DFT results

[hybrid DFT (HSE06)] zinc blende HgSe (F-43m), (110) facet, 11.1 Å thick film: ionization energy = 5.82 eV; vs expt.: HgSe (F-43m): ionisation energy 5.8 eV (photoelectric threshold)
[HSE06@PBE] BN (F-43m), (110) surface, 3.8 Å film: ionization energy = 7.18 eV
[hybrid DFT (HSE06)] SnZnSe2 (R3m), sheet, 2 layers (remark: doubtful): ionization energy = 6.73 eV
[rev-vdW-DF2] 2H-MoTe2 (P63/mmc), sheet, 2 layers: ionization energy = 5.07 eV; vs expt.: MoTe2 (P63/mmc): ionisation energy 4.9 eV ((0001) face, photoemission)
[PBEsol+D3(BJ)] chalcopyrite AlAgTe₂, (110) facet, 8.8 Å thick film: ionization energy = 5.22 eV
[DFT (LDA)] rhombohedral SbAsI₆ (R3), free-standing 2D crystal, thickness of 2 layers (remark: doubtful): ionization energy = 5.92 eV
[DFT (PBE)] rhombohedral ZnSiPAs (R3m), (11-20) facet, 5.8 Å thick film: ionization energy = 4.97 eV
[DFT (PBEsol)] rhombohedral B₂NP (R3m), (11-20) facet, 8.6 Å thick film: ionization energy = 4.78 eV